Computed values

formula; symmetry; theory; result
HfNb2Te2; I4/mmm; r²SCAN+rVV10; "n(Te 5p) per atom summed over filled states 4.2; tellurium 5p band centre (filled states only, Fermi level at zero) -4.10 eV"
Y3VO5(OH)3; P21/m, #11; r²SCAN+U; "n(Y 4d) per atom summed over filled states 1.1; band center ε_4d − E_VBM of occupied Y states -4.37 eV; n(V 3d) per atom summed over filled states 3.0; band center ε_3d − E_VBM of occupied V states -3.75 eV; n(O 2p) per atom summed over filled states 4.9; band center ε_2p − E_VBM of occupied O states -3.96 eV"
MnPt3; P63/mmc, #194; r2SCAN meta-GGA; "n(Mn 3d) per atom summed over filled states 5.5; manganese 3d band centre (filled states only, Fermi level at zero) -2.85 eV; n(Pt 5d) per atom summed over filled states 9.0; platinum 5d band centre (filled states only, Fermi level at zero) -3.39 eV"
Na4AlCr3O8; R-3m; r²SCAN+U; "n(Al 3p) per atom summed over filled states 0.6; band center ε_3p − E_VBM of occupied Al states -4.57 eV; n(Cr 3d) per atom summed over filled states 4.1; band center ε_3d − E_VBM of occupied Cr states -2.08 eV; n(O 2p) per atom summed over filled states 5.1; band center ε_2p − E_VBM of occupied O states -3.26 eV"
Rb2HPO4; P21; r2SCAN meta-GGA; "n(O 2p) per atom summed over filled states 5.1; band center ε_2p − E_VBM of occupied O states -2.35 eV"
Y4MgGe4; Pnma, #62; r2SCAN meta-GGA; "n(Y 4d) per atom summed over filled states 2.1; yttrium 4d band centre (filled states only, Fermi level at zero) -2.44 eV; n(Ge 4s) per atom summed over filled states 1.4; germanium 4s band centre (filled states only, Fermi level at zero) -8.81 eV; n(Ge 4p) per atom summed over filled states 3.2; germanium 4p band centre (filled states only, Fermi level at zero) -2.66 eV"
La4RuAg; C2/c, #15; r2SCAN meta-GGA; "n(La 5d) per atom summed over filled states 2.2; lanthanum 5d band centre (filled states only, Fermi level at zero) -1.49 eV; n(La 4f) per atom summed over filled states 0.2; lanthanum 4f band centre (filled states only, Fermi level at zero) -1.76 eV; n(Ru 4d) per atom summed over filled states 7.3; ruthenium 4d band centre (filled states only, Fermi level at zero) -2.43 eV"
Rb3SnBr6; R-3, #148; r²SCAN+rVV10; "n(Rb 4p) per atom summed over filled states 6.0; band center ε_4p − E_VBM of occupied Rb states -10.42 eV; n(Sn 5s) per atom summed over filled states 1.6; band center ε_5s − E_VBM of occupied Sn states -6.30 eV; n(Sn 5p) per atom summed over filled states 1.7; n(Br 4p) per atom summed over filled states 5.5"